Simulation summary

Compound & Symmetry & Theory & Result \\
\hline
Cu5ZnAl4 & P4/mmm & r²SCAN & states at the Fermi level 0.23 per eV per atom \\
V3Te & Pm-3n & r²SCAN & field gradient Vzz (V) -3.37 ×10²¹ V/m²; field gradient's asymmetry (V) 0.00; quadrupole coupling size (V) 4.24 MHz; highest NQR line (V) 0.909 MHz; field gradient Vzz (Te) 0.00 ×10²¹ V/m² \\
NaY(IO3)4 & Cc & r²SCAN+rVV10 & hole mass (along c) 7.2 m_e; hole mass (along b) 24 m_e \\
Al2 Se1 Th2 & R$\bar{3}$m & r²SCAN+rVV10 & resistivity times mean free path along worst axis 30.0 ×10⁻¹⁶ Ω m² \\
Ba1 Ga6 Ir4 & P$\bar{6}$m2 & r²SCAN & permittivity at 633 nm (ε1) -8.3; permittivity at 633 nm (ε2) 22 \\
weberite-type Na$_{2}$MgGaF$_{7}$ & - & r²SCAN & electron density of states mass 0.57 m_e; effective density of conduction states at 300 K 1.1e+19 per cm³; distance to the next conduction band 2.65 eV; hole mass 5.8 m_e; hole density of states mass 9.3 m_e; effective density of valence states at 300 K 7.1e+20 per cm³ \\
Ba3 S1 Se2 & Immm & r²SCAN+rVV10 & mean electron effective mass 0.43 m_e \\
Sr8CuW3O18 & P-1 & r²SCAN+U & magnetisation 0.027 T \\
Hf2NbC3 & P-3m1 & r²SCAN & plasma frequency 4.75 eV; rms Fermi velocity 6.49 ×10⁵ m/s; resistivity times mean free path 14.6 ×10⁻¹⁶ Ω m²; lowest plasma frequency 4.61 eV; highest plasma frequency 4.82 eV; resistivity times mean free path along best axis 14.2 ×10⁻¹⁶ Ω m² \\
BeSnAsP & Cc & r²SCAN & electrons per atom (filled shells, Sn 5s) 1.3; band centre from the valence band top (filled shells, Sn 5s) -7.97 eV; electrons per atom (filled shells, Sn 5p) 2.2; electrons per atom (filled shells, As 4s) 1.4; band centre from the valence band top (filled shells, As 4s) -10.96 eV; electrons per atom (filled shells, As 4p) 3.6 \\
SrAuGe & P-6m2 & r²SCAN & reflectance (450 nm) 53 %; reflectance (550 nm) 50 %; reflectance (633 nm) 51 %; reflectance (650 nm) 51 % \\
AmSI & R-3m & r²SCAN+rVV10 & sizes of spin moments (with spin-orbit coupling, Am) 5.64 μB; net spin moment (with spin-orbit coupling) 5.85 μB per formula unit \\